gas-phase ion-pair formation e⁻ + ZnMePh → ZnPh⁺ + CH3⁻ + e⁻
functional: r2SCAN-D4//ωB97X-D3(BJ)
remark: not checked against measurements
Eth (thermochemical, 0 K): 10.24 eV